Calculated properties

When a single Cu adatom at a B step (with a triangular microfacet), with In in every second site of its edge, of Cu(111) is calculated with r2SCAN+rVV10 (remark: the adatom is metastable, as it's lower once it enters or rearranges the surface; the added element's arrangement is assumed), the nearest-neighbor Cu distance at the step foot is 2.37 Å, the AIM atomic charge at the step's foot is -0.01 e and the absolute Hirshfeld spin moment at the foot of the step is 0.00 μB.